Calculated properties

With vdW-DF2, we obtain for Sn$_{2}$PtS$_{3}$Se$_{3}$ [Cm] (at 3 GPa) a mean atomic volume of 23.8 Å³/atom.
Calculations on chalcopyrite BeSiAs2 [I-42d] with PBEsol yield a mean atomic volume of 18.8 Å³/atom.